Calculated properties

[r²SCAN+rVV10] orthorhombic Ta3Se2 [Aem2]: bulk modulus K = 100 GPa
[DFT (r2SCAN)] monoclinic Cu5Zn4Te3O18 [C2/c]: bulk modulus K = 135 GPa
[DFT (r2SCAN)] tetragonal TaRh8 [I4/mmm]: bulk modulus K = 277 GPa
[DFT (r2SCAN)] orthorhombic La4PdAg3 [Pmm2]: bulk modulus K = 54 GPa
[DFT (r2SCAN)] tetragonal YRhGe3 [I4mm]: bulk modulus K = 110 GPa
[DFT (r2SCAN)] CaCo3Rh3As4 [P-6m2]: bulk modulus K = 159 GPa
[DFT (r2SCAN)] K4GeO3(NH2)2 [P21/c]: bulk modulus K = 27 GPa
[DFT (r2SCAN)] hexagonal Ti3Rh2In3 [P-62m]: bulk modulus K = 136 GPa
[DFT (r2SCAN)] Na3AuIn2 [Fd-3m]: bulk modulus K = 30 GPa
[DFT (r2SCAN)] tetragonal MgPdPtZn [I-4m2]: bulk modulus K = 147 GPa
[DFT (r2SCAN)] orthorhombic LuAu3 [Pmmn]: bulk modulus K = 125 GPa
[DFT (r2SCAN)] monoclinic NiPtSi2 [P21/m]: bulk modulus K = 188 GPa